First-principles data

We ran B3LYP on Ba2CaTi3O9 in P4/mmm, No. 123 (fixed Ba2SrTi3O9 cell) and found that its calculated smallest direct gap is 3.763 eV.